Simulation summary

At the MACE-MPA-0 (machine-learned potential) level, tetragonal LiInO [P4₂22, no. 93] shows an enthalpy of formation of -1.0 eV/atom. According to r2SCAN+rVV10, Nb₂CS MAX phase (remark: doubtful: it includes the strain energy of another functional's geometry) has an enthalpy of formation of -1.0 eV/atom. At the PBE level, orthorhombic ordered CsCuBr₂.₅I₀.₅ [Fmm2, no. 42] shows an enthalpy of formation of -1.0 eV/atom. According to LDA, tetragonal ZnBa₂N₂ [I4/mmm, no. 139] (remark: doubtful: it includes the strain energy of another functional's geometry) has an enthalpy of formation of -0.7 eV/atom.